Computed values

| crystal | system | method | ¹⁷O isotropic hyperfine coupling constant [MHz] | uniaxial hyperfine constant b of the oxygen-17 nucleus (A∥ = a + 2b) [MHz] | e²qQ/h for ¹⁷O [MHz] | Voronoi spin population of the atom [electrons] |
|---|---|---|---|---|---|---|
| sapphire (Al₂O₃) | substitutional Ir impurity at the Al site (IrAl), charge +2, spin 1, about C1 symmetry, nucleus: O with 3 Al at 1.91 to 2.12 Å and 1 Ir at 1.96 Å, 1.96 Å from the atom with the most spin | PBEsol on HSE06 geometries | -2.60 | -6.45 | -4.25 | 0.077 |